Simulation summary

[HSE06+D3] AgZn2AlSe4 [I-4]: calculated minimum direct band gap = 2.22 eV, density ρ = 5.27 g cm⁻³, signed distance to the hull of all other phases (positive above) = 20 meV atom⁻¹